Relaxed structures from a DFT study of Zr(NMe2)4 adsorbed on hydroxylated monoclinic HfO2(001), with 7.6 bridging OH per nm²

They can include metastable forms and reference structures, such as a clean host or a free molecule. Learned potentials proposed many of the starting structures, and made any amorphous part.

A slab (C8H40Hf32N4O72Zr), relaxed in r2SCAN+rVV10 with the first 36 atoms held:
157
Lattice="10.179 0 0 0 10.3684 0 0 0 35" pbc="T T F"
H 3.292 1.962 5
H 8.381 1.962 5.001
H 3.289 7.146 5
H 8.379 7.145 5
O 3.831 1.323 5.473
O 8.92 1.323 5.473
O 3.829 6.508 5.472
O 8.919 6.507 5.472
H 0.565 0.193 5.641
H 5.654 0.192 5.641
H 0.564 5.377 5.64
H 5.653 5.374 5.643
O 4.339 3.885 5.775
O 9.429 3.885 5.775
O 4.34 9.069 5.774
O 9.429 9.069 5.774
O 1.188 0.791 6.1
O 6.277 0.791 6.099
O 1.187 5.975 6.099
O 6.276 5.973 6.1
Hf 2.993 4.966 6.691
Hf 8.083 4.966 6.691
Hf 2.994 10.15 6.691
Hf 8.083 10.15 6.691
Hf 5.069 2.405 6.925
Hf 10.159 2.406 6.925
Hf 5.069 7.59 6.924
Hf 10.158 7.59 6.924
O 1.733 3.438 7.218
O 6.823 3.437 7.218
O 1.733 8.621 7.218
O 6.823 8.621 7.218
O 3.591 1.225 8.029
O 8.681 1.225 8.029
O 3.591 6.409 8.028
O 8.681 6.409 8.028
O 4.034 3.886 8.304
O 9.125 3.886 8.302
O 4.039 9.075 8.31
O 9.128 9.075 8.315
O 5.896 1.658 8.847
O 0.809 6.839 8.841
O 5.895 6.842 8.847
O 0.805 1.655 8.851
Hf 2.469 2.765 9.198
Hf 7.56 2.764 9.196
Hf 2.459 7.967 9.201
Hf 7.548 7.965 9.204
Hf 4.692 5.397 9.646
Hf 9.786 5.398 9.642
Hf 4.712 0.212 9.662
Hf 9.8 0.212 9.67
O 1.302 4.261 9.925
O 6.39 4.261 9.921
O 1.322 9.476 9.932
O 6.422 9.488 9.923
O 3.131 1.321 10.613
O 8.213 1.322 10.626
O 3.123 6.515 10.588
O 8.215 6.509 10.583
O 3.615 3.82 10.858
O 8.708 3.819 10.852
O 3.636 9.027 10.867
O 8.724 9.027 10.881
O 5.42 6.037 11.531
O 0.342 6.051 11.526
O 0.345 0.871 11.583
O 5.442 0.867 11.575
Hf 2.046 4.933 11.795
Hf 7.137 4.941 11.781
Hf 2.083 10.14 11.848
Hf 7.166 10.136 11.845
Hf 4.291 7.591 12.238
Hf 9.399 7.589 12.246
Hf 4.251 2.374 12.278
Hf 9.347 2.388 12.28
O 0.942 8.6 12.518
O 6.06 8.554 12.469
O 0.835 3.49 12.611
O 5.932 3.489 12.614
O 7.82 6.449 13.13
O 2.726 6.45 13.14
O 2.684 1.292 13.208
O 7.768 1.283 13.246
O 3.153 3.947 13.397
O 8.238 3.95 13.384
O 8.326 9.144 13.491
O 3.221 9.155 13.453
O 5.013 6.929 14.223
O 10.11 6.931 14.225
O 4.927 1.824 14.305
O 9.992 1.834 14.338
Hf 6.783 7.893 14.418
Hf 1.657 2.752 14.525
Hf 6.713 2.769 14.484
Hf 1.725 7.914 14.454
Hf 3.752 5.386 14.742
Hf 8.86 5.389 14.723
Hf 8.891 0.231 14.933
O 5.619 9.578 14.927
Hf 3.757 0.242 14.979
O 0.539 9.588 15.061
H 6.181 10.32 15.246
O 0.471 4.412 15.336
O 5.599 4.438 15.323
H 1.115 10.235 15.54
O 2.219 1.26 15.729
H 1.11 5.037 15.741
H 6.234 5.092 15.692
O 2.41 6.445 15.686
O 7.527 6.448 15.677
O 7.23 1.196 15.778
O 2.906 3.842 15.915
O 8.041 3.769 15.905
O 2.877 8.95 15.968
O 7.805 8.992 16.04
H 8.775 3.171 16.084
H 3.439 3.241 16.442
H 3.259 8.272 16.527
H 8.234 8.261 16.501
H 5.061 2.692 17.01
N 9.329 0.434 17.244
N 4.777 0.592 17.233
H 0.77 1.805 17.407
H 5.665 7.744 17.356
H 9.343 2.553 17.508
H 9.78 8.73 17.546
C 4.527 1.978 17.645
H 3.445 2.175 17.634
H 0.995 9.798 17.604
Zr 7.07 0.189 17.721
C 9.925 1.672 17.768
C 10.112 9.72 17.862
H 7.395 3.193 18.092
H 6.855 6.712 18.141
H 4.192 9.105 18.122
H 2.982 0.023 18.225
C 6.186 7.568 18.303
C 4.057 10.175 18.256
H 4.851 2.161 18.674
N 6.902 8.752 18.727
H 9.95 1.651 18.866
H 5.431 7.271 19.049
H 10.043 9.765 18.957
C 7.288 2.92 19.144
H 4.414 0.057 19.267
N 7.074 1.494 19.316
H 6.436 3.493 19.541
H 8.186 3.266 19.676
H 8.409 7.654 19.731
C 7.685 8.464 19.913
H 8.249 9.34 20.24
C 6.754 1.204 20.699
H 6.479 0.159 20.832
H 7.047 8.148 20.753
H 5.902 1.815 21.034
H 7.594 1.433 21.372

A slab (C8H40Hf32N4O72Zr), relaxed in r2SCAN+rVV10 with the first 36 atoms held:
157
Lattice="10.179 0 0 0 10.3684 0 0 0 35" pbc="T T F"
H 3.292 1.962 5
H 8.381 1.962 5.001
H 3.289 7.146 5
H 8.379 7.145 5
O 3.831 1.323 5.473
O 8.92 1.323 5.473
O 3.829 6.508 5.472
O 8.919 6.507 5.472
H 0.565 0.193 5.641
H 5.654 0.192 5.641
H 0.564 5.377 5.64
H 5.653 5.374 5.643
O 4.339 3.885 5.775
O 9.429 3.885 5.775
O 4.34 9.069 5.774
O 9.429 9.069 5.774
O 1.188 0.791 6.1
O 6.277 0.791 6.099
O 1.187 5.975 6.099
O 6.276 5.973 6.1
Hf 2.993 4.966 6.691
Hf 8.083 4.966 6.691
Hf 2.994 10.15 6.691
Hf 8.083 10.15 6.691
Hf 5.069 2.405 6.925
Hf 10.159 2.406 6.925
Hf 5.069 7.59 6.924
Hf 10.158 7.59 6.924
O 1.733 3.438 7.218
O 6.823 3.437 7.218
O 1.733 8.621 7.218
O 6.823 8.621 7.218
O 3.591 1.225 8.029
O 8.681 1.225 8.029
O 3.591 6.409 8.028
O 8.681 6.409 8.028
O 4.039 3.89 8.315
O 9.128 3.89 8.311
O 4.036 9.07 8.301
O 9.123 9.07 8.304
O 0.805 1.66 8.85
O 5.9 1.653 8.839
O 0.805 6.845 8.847
O 5.896 6.838 8.85
Hf 2.461 2.781 9.204
Hf 7.548 2.783 9.201
Hf 2.47 7.949 9.195
Hf 7.559 7.948 9.198
Hf 4.697 0.213 9.643
Hf 9.781 0.213 9.647
Hf 4.711 5.395 9.669
Hf 9.803 5.396 9.659
O 1.337 4.307 9.918
O 6.41 4.289 9.936
O 6.391 9.443 9.927
O 1.303 9.45 9.918
O 3.128 1.325 10.585
O 8.213 1.332 10.589
O 3.125 6.507 10.623
O 8.221 6.504 10.612
O 3.637 3.841 10.881
O 8.726 3.846 10.867
O 3.619 9.004 10.851
O 8.704 9.005 10.859
O 0.326 0.849 11.538
O 5.436 0.867 11.524
O 0.354 6.045 11.57
O 5.434 6.056 11.584
Hf 2.08 4.952 11.842
Hf 2.047 10.126 11.781
Hf 7.137 10.114 11.796
Hf 7.171 4.956 11.852
Hf 4.311 2.402 12.248
Hf 9.38 2.415 12.237
Hf 4.255 7.572 12.278
Hf 9.344 7.552 12.275
O 0.976 3.367 12.46
O 6.031 3.415 12.527
O 0.85 8.662 12.598
O 5.927 8.676 12.615
O 2.732 1.265 13.131
O 7.816 1.264 13.141
O 2.681 6.466 13.241
O 7.769 6.482 13.206
O 3.149 9.133 13.383
O 8.255 9.121 13.406
O 3.238 3.959 13.489
O 8.306 3.974 13.458
O 5.029 1.733 14.229
O 10.093 1.769 14.222
O 4.897 7.02 14.335
O 10.018 7.001 14.29
Hf 1.694 2.714 14.413
Hf 6.817 2.732 14.462
Hf 6.742 7.923 14.518
Hf 1.62 7.953 14.479
Hf 3.765 0.2 14.727
Hf 8.856 0.206 14.72
O 0.529 4.398 14.916
Hf 3.803 5.411 14.935
Hf 8.844 5.437 14.997
O 5.625 4.393 15.072
H 1.094 5.146 15.216
O 0.536 9.654 15.269
O 5.551 9.595 15.36
H 6.209 5.064 15.523
H 1.167 10.31 15.646
H 6.204 10.278 15.638
O 7.506 1.243 15.694
O 2.435 1.268 15.678
O 7.258 6.41 15.717
O 2.136 6.377 15.767
O 2.946 8.949 15.907
O 8.034 8.994 15.86
O 2.712 3.807 16.031
O 7.978 3.756 15.974
H 3.675 8.348 16.095
H 3.132 3.073 16.497
H 8.371 3.08 16.528
H 7.8 9.072 16.787
H 10.121 7.901 16.865
N 4.217 5.608 17.249
N 9.844 5.806 17.204
H 0.443 2.635 17.27
H 5.847 6.96 17.431
H 8.549 7.429 17.513
H 4.247 7.727 17.514
H 4.648 3.532 17.559
H 6.051 4.588 17.622
C 9.621 7.219 17.553
Zr 1.938 5.366 17.702
C 4.817 6.84 17.78
C 4.986 4.521 17.873
H 1.587 1.531 18.027
H 2.289 8.358 18.122
C 0.952 2.406 18.213
H 9.199 4.005 18.167
H 8.03 5.331 18.205
C 9.097 5.083 18.255
H 9.964 7.431 18.57
N 1.713 3.547 18.675
H 0.181 2.118 18.945
H 4.83 6.817 18.879
H 4.909 4.569 18.969
C 2.195 8.068 19.171
H 9.456 5.369 19.254
N 1.965 6.642 19.319
H 3.187 2.361 19.626
H 1.356 8.643 19.59
H 3.105 8.394 19.697
C 2.494 3.189 19.842
H 3.091 4.032 20.195
H 1.852 2.866 20.676
C 1.668 6.327 20.702
H 1.379 5.283 20.816
H 0.833 6.944 21.067
H 2.526 6.525 21.364

A slab (C8H40Hf32N4O72Zr), relaxed in r2SCAN+rVV10 with the first 36 atoms held:
157
Lattice="10.179 0 0 0 10.3684 0 0 0 35" pbc="T T F"
H 3.292 1.962 5
H 8.381 1.962 5.001
H 3.289 7.146 5
H 8.379 7.145 5
O 3.831 1.323 5.473
O 8.92 1.323 5.473
O 3.829 6.508 5.472
O 8.919 6.507 5.472
H 0.565 0.193 5.641
H 5.654 0.192 5.641
H 0.564 5.377 5.64
H 5.653 5.374 5.643
O 4.339 3.885 5.775
O 9.429 3.885 5.775
O 4.34 9.069 5.774
O 9.429 9.069 5.774
O 1.188 0.791 6.1
O 6.277 0.791 6.099
O 1.187 5.975 6.099
O 6.276 5.973 6.1
Hf 2.993 4.966 6.691
Hf 8.083 4.966 6.691
Hf 2.994 10.15 6.691
Hf 8.083 10.15 6.691
Hf 5.069 2.405 6.925
Hf 10.159 2.406 6.925
Hf 5.069 7.59 6.924
Hf 10.158 7.59 6.924
O 1.733 3.438 7.218
O 6.823 3.437 7.218
O 1.733 8.621 7.218
O 6.823 8.621 7.218
O 3.591 1.225 8.029
O 8.681 1.225 8.029
O 3.591 6.409 8.028
O 8.681 6.409 8.028
O 4.035 3.883 8.304
O 9.122 3.886 8.307
O 4.04 9.073 8.31
O 9.122 9.074 8.321
O 5.906 1.642 8.837
O 0.805 1.656 8.849
O 0.809 6.84 8.841
O 5.905 6.829 8.827
Hf 2.467 2.768 9.198
Hf 7.558 2.765 9.2
Hf 2.461 7.965 9.201
Hf 7.545 7.963 9.205
Hf 4.696 5.4 9.641
Hf 9.785 5.401 9.646
Hf 4.713 0.212 9.661
Hf 9.796 0.216 9.669
O 6.382 4.247 9.936
O 1.303 4.268 9.922
O 1.319 9.475 9.925
O 6.404 9.459 9.955
O 3.136 1.323 10.606
O 8.212 1.327 10.63
O 3.128 6.51 10.588
O 8.218 6.518 10.587
O 3.618 3.829 10.862
O 8.705 3.83 10.865
O 3.636 9.023 10.868
O 8.714 9.039 10.902
O 0.341 6.058 11.53
O 5.456 6.084 11.494
O 0.351 0.875 11.565
O 5.457 0.896 11.556
Hf 2.044 4.936 11.796
Hf 7.14 4.944 11.792
Hf 2.079 10.136 11.832
Hf 7.16 10.139 11.864
Hf 4.295 7.576 12.247
Hf 4.259 2.382 12.273
Hf 9.355 2.383 12.282
Hf 9.391 7.593 12.256
O 0.93 8.614 12.518
O 0.844 3.484 12.591
O 5.916 3.532 12.643
O 6.007 8.633 12.568
O 7.814 6.447 13.142
O 2.723 6.453 13.14
O 2.695 1.286 13.188
O 7.758 1.289 13.259
O 3.147 3.939 13.408
O 8.249 3.937 13.414
O 3.214 9.144 13.445
O 8.303 9.139 13.533
O 5.058 6.83 14.18
O 10.103 6.947 14.219
O 4.956 1.784 14.277
O 10.021 1.81 14.288
Hf 1.649 2.754 14.52
Hf 6.717 2.775 14.501
Hf 1.707 7.924 14.454
Hf 6.782 7.906 14.476
Hf 8.871 5.4 14.721
Hf 3.739 5.375 14.753
Hf 3.744 0.232 14.909
Hf 8.858 0.273 14.949
O 5.474 9.37 15.127
O 0.483 9.566 15.073
O 0.505 4.455 15.27
O 5.54 4.397 15.404
H 1.058 10.167 15.592
O 2.271 1.266 15.705
H 1.136 5.083 15.685
H 6.189 5.076 15.68
O 2.413 6.462 15.687
O 7.57 6.501 15.715
O 7.263 1.295 15.833
O 2.887 3.834 15.948
O 8.027 3.832 15.875
O 2.789 8.989 15.975
H 5.716 9.81 15.96
O 7.784 9.099 16.142
H 3.425 3.207 16.435
H 3.27 8.314 16.458
H 8.338 8.41 16.527
H 7.796 3.923 16.802
H 9.506 2.673 16.969
H 4.988 2.577 17.052
N 4.876 0.473 17.248
N 9.42 0.569 17.197
H 0.889 1.896 17.253
C 10.009 1.882 17.521
H 1.092 9.977 17.609
C 4.525 1.824 17.697
H 3.433 1.953 17.685
H 9.873 8.911 17.694
Zr 7.218 0.462 17.788
H 7.703 7.408 17.872
C 0.038 9.927 17.901
H 4.521 8.899 18.032
H 6.473 3.605 18.139
C 4.234 9.937 18.216
H 3.143 10.018 18.171
H 9.942 2.1 18.592
H 4.848 2.023 18.729
H 8.041 4.014 18.895
C 7.441 7.714 18.882
C 7.116 3.419 19.003
N 7.186 9.132 19.007
H 10.169 10.072 18.99
N 7.403 2.012 19.17
H 6.547 7.129 19.155
H 4.53 10.176 19.247
H 8.246 7.391 19.563
H 6.585 3.83 19.875
C 8.17 1.828 20.391
H 9.024 2.519 20.434
C 6.692 9.372 20.357
H 6.399 0.043 20.508
H 8.568 0.815 20.465
H 5.807 8.751 20.562
H 7.449 9.121 21.116
H 7.558 2.017 21.286

A slab (C8H40Hf32N4O72Zr), relaxed in r2SCAN+rVV10 with the first 36 atoms held:
157
Lattice="10.179 0 0 0 10.3684 0 0 0 35" pbc="T T F"
H 3.292 1.962 5
H 8.381 1.962 5.001
H 3.289 7.146 5
H 8.379 7.145 5
O 3.831 1.323 5.473
O 8.92 1.323 5.473
O 3.829 6.508 5.472
O 8.919 6.507 5.472
H 0.565 0.193 5.641
H 5.654 0.192 5.641
H 0.564 5.377 5.64
H 5.653 5.374 5.643
O 4.339 3.885 5.775
O 9.429 3.885 5.775
O 4.34 9.069 5.774
O 9.429 9.069 5.774
O 1.188 0.791 6.1
O 6.277 0.791 6.099
O 1.187 5.975 6.099
O 6.276 5.973 6.1
Hf 2.993 4.966 6.691
Hf 8.083 4.966 6.691
Hf 2.994 10.15 6.691
Hf 8.083 10.15 6.691
Hf 5.069 2.405 6.925
Hf 10.159 2.406 6.925
Hf 5.069 7.59 6.924
Hf 10.158 7.59 6.924
O 1.733 3.438 7.218
O 6.823 3.437 7.218
O 1.733 8.621 7.218
O 6.823 8.621 7.218
O 3.591 1.225 8.029
O 8.681 1.225 8.029
O 3.591 6.409 8.028
O 8.681 6.409 8.028
O 4.038 3.889 8.309
O 9.119 3.887 8.326
O 4.035 9.066 8.31
O 9.123 9.073 8.305
O 5.91 1.637 8.826
O 0.813 1.653 8.836
O 0.806 6.835 8.847
O 5.91 6.821 8.824
Hf 2.462 2.778 9.198
Hf 7.547 2.773 9.211
Hf 2.465 7.952 9.205
Hf 7.554 7.954 9.196
Hf 4.701 0.212 9.65
Hf 9.789 0.221 9.648
Hf 4.703 5.406 9.651
Hf 9.789 5.4 9.668
O 1.304 4.274 9.934
O 1.308 9.456 9.928
O 6.394 4.268 9.953
O 6.376 9.421 9.954
O 3.127 1.325 10.593
O 8.22 1.331 10.598
O 3.138 6.508 10.593
O 8.213 6.517 10.616
O 3.622 3.839 10.864
O 8.704 3.845 10.923
O 3.629 9.021 10.884
O 8.715 9.024 10.851
O 0.348 0.885 11.537
O 5.464 0.918 11.497
O 5.476 6.118 11.521
O 0.351 6.068 11.551
Hf 2.065 4.957 11.819
Hf 7.143 4.957 11.835
Hf 2.045 10.117 11.811
Hf 7.158 10.143 11.812
Hf 4.263 2.373 12.236
Hf 9.377 2.377 12.305
Hf 4.309 7.586 12.297
Hf 9.367 7.6 12.261
O 0.874 3.494 12.589
O 5.928 3.517 12.587
O 0.887 8.639 12.577
O 5.933 8.764 12.697
O 2.688 1.271 13.158
O 7.781 1.253 13.179
O 2.745 6.46 13.16
O 7.793 6.469 13.226
O 3.194 3.93 13.431
O 3.16 9.117 13.445
O 8.301 9.128 13.392
O 8.241 3.931 13.539
O 5.002 1.666 14.191
O 10.103 1.79 14.257
O 5.049 6.929 14.274
O 10.082 6.959 14.267
Hf 1.677 2.769 14.51
Hf 6.62 2.832 14.524
Hf 1.692 7.913 14.52
Hf 6.807 8.047 14.555
Hf 3.701 0.201 14.785
Hf 8.765 0.251 14.828
Hf 3.855 5.336 14.795
Hf 8.876 5.418 14.765
O 0.528 4.464 15.218
O 0.452 9.609 15.239
O 5.527 4.273 15.359
O 5.423 9.531 15.419
H 1.181 5.109 15.59
O 2.399 1.31 15.725
O 2.429 6.431 15.686
H 1.064 10.233 15.677
O 7.635 1.638 15.76
O 7.545 6.522 15.864
O 7.839 9.197 15.885
H 6.109 9.988 15.938
O 2.883 3.843 16.026
O 2.82 9.02 16.013
H 3.409 3.12 16.378
O 8.221 4.232 16.389
H 3.425 8.37 16.38
H 8.584 3.353 16.564
H 5.123 7.136 16.878
H 0.242 6.645 16.983
H 5.655 3.863 17.132
H 8.563 8.242 17.154
H 0.721 8.233 17.585
Zr 7.446 5.783 17.831
C 0.111 7.351 17.806
H 0.216 4.335 17.927
C 4.978 7.471 17.915
H 4.99 8.572 17.893
H 7.315 2.401 18.043
N 8.876 7.694 17.983
N 5.863 3.933 18.143
H 3.966 7.156 18.215
H 4.069 5.027 18.355
H 5.693 1.837 18.45
C 6.416 2.649 18.599
H 0.488 6.868 18.709
H 3.94 3.327 18.821
C 4.596 4.206 18.836
N 6.006 6.94 18.782
C 10.028 4.22 18.948
N 8.752 4.872 19.127
C 8.715 8.57 19.146
H 9.428 9.403 19.113
H 9.953 3.141 19.16
H 7.703 8.97 19.156
H 0.616 4.624 19.626
H 6.643 2.712 19.664
H 4.794 4.472 19.876
C 5.737 7.317 20.148
H 8.886 8.006 20.066
H 5.617 8.408 20.242
C 8.283 4.766 20.491
H 4.805 6.868 20.527
H 7.239 5.09 20.577
H 8.322 3.727 20.85
H 6.551 7.026 20.814
H 8.877 5.374 21.192
